orthorhombic Ba$_3$Au$_2$Al$_9$ (space group No. 71) was studied in r2SCAN meta-GGA, where its stiffness coefficient c$_{44}$ equals 30.1 GPa, its stiffness coefficient c$_{55}$ equals 43.8 GPa and its stiffness coefficient c$_{66}$ equals 35.7 GPa.
Sr3Ru4Ge4 (space group I-43m) was studied in r2SCAN meta-GGA, where its magnitude of the Ru quadrupole coupling constant equals 40.8 MHz, its highest Ru NQR frequency equals 12.2 MHz, its EFG V$_{zz}$ (Ge) equals -7.75 ×10²¹ V/m², its asymmetry parameter η of the Ge EFG tensor equals 0.00, its magnitude of the Ge quadrupole coupling constant equals 36.7 MHz and its highest Ge NQR frequency equals 6.12 MHz.
Within r2SCAN meta-GGA, monoclinic FrBe$_2$F$_5$ (space group No. 5) is found to have a distance between the nearest beryllium and fluorine atoms of 1.49 Å and a distance between the nearest francium and fluorine atoms of 3.03 Å.
Within r2SCAN meta-GGA, monoclinic K$_5$SiO$_4$(OH) (space group No. 12) is found to have an EFG V$_{zz}$ (H) of 4.64 ×10²¹ V/m², an asymmetry parameter η of the H EFG tensor of 0.01, a magnitude of the H quadrupole coupling constant of 0.321 MHz, a highest H NQR frequency of 0.241 MHz, an EFG V$_{zz}$ (Si) of -0.34 ×10²¹ V/m² and an asymmetry parameter η of the Si EFG tensor of 0.90.
trigonal SrGaGeH (space group No. 156) was studied in r2SCAN meta-GGA, where its electron DOS mass m$_{de}$ equals 1.1 m_0, its effective density of states in the conduction band at 300 K equals 3.1e+19 cm⁻³, its ΔE to next CB equals 0.96 eV, its hole eff. mass equals 0.40 m_0, its m$_{dh}$* equals 0.73 m_0 and its valence band effective density of states N$_v$ at 300 K equals 1.6e+19 cm⁻³.
Within r²SCAN+U+rVV10, monoclinic Cl5InMnSn (space group C2/c) is found to have a distance between the nearest manganese and chlorine atoms of 2.37 Å, a distance between the nearest tin and chlorine atoms of 2.74 Å and a distance between the nearest indium and chlorine atoms of 2.93 Å.
Within r2SCAN meta-GGA, orthorhombic Tl$_2$Ni$_3$Se$_4$ (space group No. 69) is found to have an electron effective mass of 0.45 m_0.
Ag2In2Bi (space group P4/mbm) was studied in r2SCAN meta-GGA, where its stiffness coefficient c$_{11}$ equals 77.5 GPa, its stiffness coefficient c$_{12}$ equals 62.8 GPa, its stiffness coefficient c$_{13}$ equals 51.1 GPa, its stiffness coefficient c$_{33}$ equals 60.3 GPa, its stiffness coefficient c$_{44}$ equals 7.2 GPa and its stiffness coefficient c$_{66}$ equals 20.7 GPa.
Within r²SCAN+rVV10, C16H11AgF2N3O2P (space group P-1) is found to have a formation energy of -0.21 eV atom⁻¹.
tetragonal Ti$_5$MnGa$_2$ (space group No. 139) was studied in r2SCAN meta-GGA, where its average atomic basin volume of titanium from Bader analysis equals 12.5 Å^3, its average atomic basin volume of manganese from Bader analysis equals 20.8 Å^3 and its average atomic basin volume of gallium from Bader analysis equals 20.4 Å^3.
orthorhombic In$_3$AsSe$_2$S (space group No. 31) was studied in r²SCAN+rVV10, where its calculated lowest direct bandgap equals 0.50 eV.
monoclinic C$_2$H$_{10}$AlN (space group No. 14) was studied in r²SCAN+rVV10 shifted to the HSE06 gap, where its refractive index for 589 nm light polarised parallel to the b-axis equals 1.58, its 589 nm index of refraction with vibration direction nearly normal to (001) equals 1.60 and its 589 nm refractive index along an indicatrix axis inclined at 6° to a equals 1.62.
TiAu4Al (space group Cmmm) was studied in r2SCAN meta-GGA, where its stiffness coefficient c$_{11}$ equals 268 GPa, its stiffness coefficient c$_{12}$ equals 135 GPa, its stiffness coefficient c$_{13}$ equals 75.5 GPa, its stiffness coefficient c$_{22}$ equals 251 GPa, its stiffness coefficient c$_{23}$ equals 137 GPa and its stiffness coefficient c$_{33}$ equals 267 GPa.
Ti4In2BN (space group P-3m1) was studied in r2SCAN meta-GGA, where its number of electrons in occupied 3d states per Ti atom equals 2.7, its normalized first moment of the occupied Ti 3d projected density of states about E$_F$ equals -1.95 eV, its number of electrons in occupied 5s states per In atom equals 1.2, its normalized first moment of the occupied In 5s projected density of states about E$_F$ equals -5.45 eV, its number of electrons in occupied 5p states per In atom equals 2.3 and its normalized first moment of the occupied In 5p projected density of states about E$_F$ equals -2.79 eV.
AgAsSeS (space group Pm) was studied in r2SCAN meta-GGA, where its EFG V$_{zz}$ (Ag) equals 3.32 ×10²¹ V/m², its asymmetry parameter η of the Ag EFG tensor equals 0.81, its EFG V$_{zz}$ (As) equals -14.7 ×10²¹ V/m², its asymmetry parameter η of the As EFG tensor equals 0.16, its magnitude of the As quadrupole coupling constant equals 111 MHz and its highest As NQR frequency equals 55.6 MHz.
Within r²SCAN+rVV10 shifted to the HSE06 gap, Cs2TcBr5F (space group I4mm) is found to have an index of refraction at 589 nm for light polarized perpendicular to the c-axis of 2.07 and a refractive index along the c axis at 589 nm of 1.91.